DFT results

With r2SCAN + a Boltzmann size-effect model, we obtain for copper disulfide in Pnnm, orthorhombic ((001) top surface, current in that plane and perpendicular to [100], single crystal with fully diffuse surfaces) (remark: not checked against measurements; its bulk resistivity comes from a calculation that missed its lab check) a thin-film resistivity at 295 K (5 nm thick) of 37.1 μΩ cm, a thin-film resistivity at 295 K (10 nm thick) of 31.3 μΩ cm and a thin-film resistivity at 295 K (20 nm thick) of 28.6 μΩ cm.

Calculations on the etch step *InF + HF(g) → *InF-F + H (on 1 O) (HF splitting its H-F bond; once the site has reacted with 1 HF) on pristine amorphous InGaZnO4 (at a site with one In that starts bonded to O at 1.98, O at 2.07, O at 2.15, O at 2.56 and F at 2.09 Å, 1.16 nm² cell) with r2SCAN+rVV10 (remark: not checked against measurements; one patch of a glass that a learned potential made) yield an adsorption energy before reaction (negative if bound) of -1.37 eV and a reaction energy (from the separated reactants to the product) of -1.53 eV.

With rev-vdW-DF2, we obtain for substitutional Cu at a site 2.4 Å below the Al(111) surface (remark: this method missed its lab check on pure metals) a substitution energy (Cu taken from solid Cu, Al returned to solid Al) of -0.06 eV and a segregation energy (from the like site 4.7 Å deep, negative if this site is favored) of 0.01 eV.

Calculations on sphalerite-structure AlN:(Mg,Hf) with 25 at.% Mg and 25 at.% Hf relative to all cations (stress-free, one quasi-random Al24Mg12Hf12N48 cell) with HSE06 on r2SCAN+rVV10 geometries (remark: not checked against measurements) yield a highest filled level relative to the wurtzite phase's (aligned at the anions) of -0.23 eV and a lowest empty level relative to the wurtzite phase's (aligned at the anions) of -0.82 eV.

Calculations on titanium disilicide in Cmcm, orthorhombic (0.2 at.% excess Ti) with r2SCAN + transition-state theory with r2SCAN vibrations (remark: this method missed its lab check on diffusion in compounds; leaves out a mechanism that could be faster; a lower path may exist) yield a Arrhenius activation energy at 300 °C of the net-transport (not tracer) diffusivity of whole formula units (along a) of 5.04 eV, a log10 of the net-transport (not tracer) diffusivity of whole formula units in cm²/s at 100 °C (along a) of -64.8, a log10 of the net-transport (not tracer) diffusivity of whole formula units in cm²/s at 300 °C (along a) of -41.1, a log10 of the net-transport (not tracer) diffusivity of whole formula units in cm²/s at 400 °C (along a) of -34.6, a prefactor of the net-transport (not tracer) diffusivity of whole formula units (along a) of 1000 cm²/s and an activation volume of the net-transport (not tracer) diffusivity of whole formula units (along a) of 1.99 atomic volumes.

With ωB97X-D3(BJ), we obtain for gaseous PS2⁺ (singlet, rearranged, cation of: phosphorus disulfide) a zero-point energy of 0.105 eV.

With ωB97M-V//ωB97X-D3(BJ), we obtain for the gas-phase ion-pair formation e⁻ + BH3(PH3) → BH2(PH3)⁺ + H⁻ + e⁻ (remark: not checked against measurements) a thermochemical threshold energy at 0 K of 9.81 eV.

Calculations on the reaction OH* + BuSH → SBu* + H2O (BuSH = butanethiol) on hydroxylated rutile SnO2(110), with 4.7 terminal OH and 4.7 bridging OH per nm² (1.29 nm² cell, gas at 10 Pa) with transition-state theory on r2SCAN+rVV10 (remark: not checked against measurements; sensitive to the slab's thickness) yield a Arrhenius activation energy of desorption of the gaseous product (250 °C) of 0.48 eV, a log10 of the prefactor of desorption of the gaseous product in s⁻¹ (250 °C) of 15.6 and a log10 of the rate constant of desorption of the gaseous product in s⁻¹ (250 °C) of 10.9.

With RPBE, we obtain for the Σ13(320)[001] symmetric tilt GB in fcc Au (remark: not checked against measurements) a work of separation of 1.11 J/m².

Calculations on the reaction [C4H8O]* + Mo(PhEt)2 → [C4H8O]Mo(PhEt)* + PhEt (Mo(PhEt)2 = bis(ethylbenzene)molybdenum) at a full inhibitor layer of butanal (bound by butanal → C4H8O*; 0.9 per nm²) on a-Si3N4 with 4.3 NH2/nm² and 4.3 NH/nm² (1.16 nm² cell, gas at 10 Pa) with transition-state theory on rev-vdW-DF2//r2SCAN+rVV10 (remark: not checked against measurements; crowded by its periodic images; from a constrained structure, not a true saddle; its edge-sharing tetrahedra may be unusually reactive; one patch of a glass that a learned potential made; the slab has a lower form; with estimated vibrations) yield a log10 of the rate constant of the reaction from the adsorbed state in s⁻¹ (250 °C) of -9.1.

With r2SCAN+rVV10, we obtain for the ligand transfer F* + AlCl(CH3)2 → CH3* + AlFCl(CH3), which hands CH3 to a top Hf atom (originally bonded to 5 F and 3 O; already with 1 CH3 in place of as many F) on fluorinated monoclinic HfO2(-111) surface at a F coverage of 18.3 nm⁻² (1.31 nm² cell) (remark: a surface atom is also pulled from its site; the product has a lower form; the starting surface has a lower form; the surface is metastable, as it has a lower form) a zero-point correction to the reaction energy (from the separated reactants to the separated products) of -0.02 eV.

With r2SCAN-D4//ωB97X-D3(BJ), we obtain for the electron-impact fragmentation of GaBrI gas into the cation GaI⁺ and the atomic anion Br⁻ (remark: not checked against measurements) a thermochemical threshold energy at 0 K of 7.63 eV.

With r2SCAN+rVV10, we obtain for the etch step (*O)2Si(OH)2 + HF(g) + H2O(g) → (*O)2SiF(OH) + H2O(g) + H2O(g) (HF replacing OH, with H2O as the proton's relay) on hydroxylated α-quartz SiO2(0001) with 9.7 geminal silanols per nm² (1.44 nm² cell) a zero-point correction to the activation barrier (from the adsorbed state) of 0.01 eV, a zero-point correction to the transition-state energy (relative to the separated reactants) of 0.20 eV, a zero-point correction to the co-adsorption energy of both molecules before reaction of 0.19 eV and a zero-point correction to the reaction energy (from the separated reactants to the separated products) of 0.00 eV.

With ωB97M-V/SMD//B3LYP-D4, we obtain for the aqueous cleavage of the Si-O bond of Si(OH)F2-OSiH3 (a cluster model of SiO2) by HF with HCl (3 further explicit waters, etchant at 1 mol/L, its parts already together, associative path) (remark: this method missed its lab check) an electronic energy of the reactant complex relative to the separated reactants of -43.9 kJ/mol, an electronic energy of the first transition state relative to the separated reactants (Si-F forms and H transfer) of -25.3 kJ/mol, an electronic energy of the intermediate relative to the separated reactants (adduct) of -60.1 kJ/mol, an electronic energy of the second transition state relative to the separated reactants (Si-O breaks and H transfer) of -24.8 kJ/mol and an electronic energy of the product complex relative to the separated reactants of -48.0 kJ/mol.

Calculations on an O atom (bonded to 2 In, 1 Ga and 1 Zn; 3.99 Å from the defect) at an O vacancy (charge 0; the missing O was bonded to 3 In and 1 Zn; nearest metals In at 1.8 Å, Zn at 1.8 Å, In at 2.2 Å, In at 2.9 Å and Zn at 3.7 Å) in amorphous 1:1:2 indium-gallium-zinc oxide with r²SCAN (remark: such values missed their lab check; a learned potential made the glass) yield a quadrupole coupling C_Q of ¹⁷O of -3.00 MHz and a field-gradient asymmetry η of 0.75.

Calculations on the conversion of adsorbed CH2C(O)CCO and adsorbed oxygen into adsorbed CHC(O)CCO and adsorbed OH on Ir(211) with optB88-vdW//rev-vdW-DF2 (remark: the same calculation in rev-vdW-DF2 missed its lab check) yield an activation barrier from the separately adsorbed reactants of 1.85 eV.

Calculations on the complex formed by an O vacancy and Al at the Zr position in monoclinic zirconium dioxide in P21/c, monoclinic (charge -1, on the O site with 4 Zr at 2.15 to 2.27 Å, atom: Zr with 6 O at 2.07 to 2.30 Å, 2.1 Å from the defect) with r²SCAN (remark: the vacancy's electrons may be shared out unevenly) yield a Bader charge of Zr (ground state) of 2.12 e and a change in the Bader charge of Zr (from the perfect crystal) of -0.54 e.

Calculations on undoped tetragonal Hf0.75Zr0.25O2 (P42/nmc) with charge-uncompensated vacancies on 4.69% of O sites (stress-free, one quasi-random Hf24Zr8O61 cell) with HSE (remark: not checked against measurements) yield a shortest edge of the pseudocubic cell of 5.052 Å, a middle edge of the pseudocubic cell of 5.058 Å and a longest edge of the pseudocubic cell of 5.173 Å.

With PBEsol ΔSCF on r2SCAN+rVV10 geometries, we obtain for an O atom (bonded to H and C, and to Mo of the surface) of intact adsorbed HCOOH on bare Mo(110) (coverage 0.89 per nm²) (remark: not checked against measurements) a core-level O 1s binding-energy shift (relative to O bonded to H and C in gaseous HCOOH, after adding the adsorbate-free surface's work function) of -2.78 eV.

With PBEsol ΔSCF on r2SCAN+rVV10 geometries, we obtain for a C atom (in C8H13Pt; bonded to 3 C and Pt) of the adsorbed product of the step Pt(MeCp)Me3 → Pt(MeCp)Me2* + Me* on Ru(0001)-(2×2) with 0.25 ML of O in hcp sites (coverage 0.99 per nm²) (remark: its lab check passed, but had no case like this; the product may have lower forms) a core-level C 1s binding energy (from the Fermi level, calibrated to one measured line) of 284.93 eV.

With r²SCAN, we obtain for ZnO:Hf (P63mc, [Hf] = 1.2×10²¹ cm⁻³, 2.78% of Zn sites) (periodic array of neutral dopants, at the undoped r2SCAN lattice, no spin-orbit coupling) (remark: the same calculation in HSE06 missed its lab check) a rise of the absorption edge (undoped host with as many electrons in rigid bands) of 1.891 eV, an optical effective mass (undoped host with as many electrons in rigid bands) of 0.566 m_e and a unscreened plasma energy (undoped host with as many electrons in rigid bands) of 2.39 eV.

With TASK on r2SCAN geometries, we obtain for titanium-doped In2O3 (Ia-3) with [Ti_In] = 1.9×10²¹ cm⁻³ (6.25% of that sublattice) (periodic array of neutral dopants, site beside 6 O, at the undoped r2SCAN lattice, site symmetry 2, no spin-orbit coupling) (remark: not checked against measurements; another form is close in energy, and other methods may prefer it; dopant states pin the Fermi level, so the carrier count is an estimate) a mean energy of the lowest Ti d level in the conduction band (above the valence band edge) of 4.23 eV, a bottom of the lowest Ti d level in the conduction band (above the valence band edge) of 4.10 eV, a top of the lowest Ti d level in the conduction band (above the valence band edge) of 4.30 eV, a filling of the lowest Ti d level in the conduction band of 8 % and a share on Ti of the lowest Ti d level in the conduction band of 69 %.

Calculations on the gas-phase reaction Ti(NHEt)(NMe2)3 → Ti(NMe2)3 + NHEt with r2SCAN-D4//PBE0-D3(BJ) (remark: not checked against measurements) yield a bond dissociation enthalpy at 298 K of 346.1 kJ/mol.

With DFT-LDA, we obtain for Ti-alloyed polar Pca2₁ ZrO2 with Ti on 12.5% of cation sites ((111) film at -2% biaxial strain, one quasi-random Zr28Ti4O64 cell) (remark: not checked against measurements) a lattice constant a of 5.139 Å, a lattice constant b of 4.935 Å and a lattice constant c of 4.963 Å.